Simulation summary

We ran PET-MAD-S 1.6 (machine-learned potential) on Ca₂AuCuP₂ (calcium gold copper phosphide) (P6̄m2) and found that its lowest zone-center optical phonon frequency (negative if imaginary) is 75.55 cm^-1.
We ran HSE on silver tetraiodozincate (I4̄) and found that its lowest zone-center optical phonon frequency (negative if imaginary) is 30.37 cm^-1.